Calculated properties

crystal	case	functional	remark	result
the aqueous cleavage of the Si-O bond of Si(OH)2F-OSiH3 (a cluster model of SiO2) by HF2⁻ with NH4⁺	3 further explicit waters, etchant at 1 mol/L, its parts already together, associative path	PBE0-D3(BJ)/SMD//B3LYP-D4	this method missed its lab check	Gibbs free energy of association of the separated reactants into the reactant complex at 25 °C 2.0 kJ mol⁻¹; relative Gibbs energy of TS1 (Si-F bond forming and H transfer, 25 °C, separated reactants taken as zero) 34.0 kJ mol⁻¹; ΔG(INT) vs. separated reactants (adduct, 25 °C) 14.1 kJ mol⁻¹; Gibbs free energy ΔG at 25 °C of the second transition state, in which the Si–O bond breaks and H is transferred, referenced to infinitely separated reactants 43.9 kJ mol⁻¹; ΔG$_{PC}$ relative to isolated reactants (T = 25 °C) 2.4 kJ mol⁻¹
gas-phase reaction SnEt2 → SnHEt + C2H4	-	transition-state theory on PBE0-D3(BJ)	not checked against measurements; the saddle lies below the separated products	log10 of the high-pressure-limit rate constant in s⁻¹ at 200 °C 3.7; log10 of the high-pressure-limit rate constant in s⁻¹ at 300 °C 5.4; log10 of the high-pressure-limit rate constant in s⁻¹ at 400 °C 6.6